According to r²SCAN+U, Fe3O14Te3 [P1, no. 1] (remark: the magnetic order is undecided) has a magnetic moment of 0.2 μB per atom.
At the r²SCAN+rVV10 level, BiCs2IO6 [Fm-3m, no. 225] shows a magnetic moment of 0.0 μB per atom.
At the HSE level, CsNaO8Tl2W2 [P-3m1, no. 164] shows a magnetic moment of 0.0 μB per atom.
At the r²SCAN level, Th2RuHgPb2 intermetallic [P6_3mc, no. 186] shows a magnetic moment of 0.0 μB per atom.
According to r²SCAN, the yttrium platinum phosphide YPtP [P-6m2, no. 187] has a magnetic moment of 0.0 μB per atom.
According to r²SCAN, Th3Cu4Sn2 intermetallic [P-3m1, no. 164] has a magnetic moment of 0.0 μB per atom.
At the r²SCAN+rVV10 level, Ba2PdUO6 [I4/m] shows a magnetic moment of 0.0 μB per atom.
At the r²SCANh level, LaBiO2Cl2 [P21/m] shows a magnetic moment of 0.0 μB per atom.
At the r²SCAN level, Cs2F6Te [Fm-3m, no. 225] shows a magnetic moment of 0.0 μB per atom.
According to GGA-PBE, rubidium hexafluorophosphate [C2/c, no. 15] has a magnetic moment of 0.0 μB per atom.
According to r²SCAN+rVV10, IrSSi [Pc, no. 7] has a magnetic moment of 0.0 μB per atom.
According to r²SCAN+rVV10, La4N2S3 [Pnnm] has a magnetic moment of 0.0 μB per atom.
At the r²SCAN level, ThFeNi2Pt2 intermetallic [Pmma, no. 51] shows a magnetic moment of 0.6 μB per atom.
At the r²SCAN+rVV10 level, NaBH4 [P42/nmc] shows a magnetic moment of 0.0 μB per atom.
According to GGA-PBE, CNV2 [R-3m, no. 166] has a magnetic moment of 0.0 μB per atom.
According to GGA-PBE, the barium palladium arsenide BaPd2As2 [P4/mmm, no. 123] has a magnetic moment of 0.0 μB per atom.